First-principles data

Crystal	Space group	System	Functional	Surface energy per unit area [J/m²]
LuSi2	Cmcm	(061) surface	DFT-r2SCAN	1.08
MgGaAlTe4(211) surface	I-4, no. 82	-	DFT-r2SCAN	0.42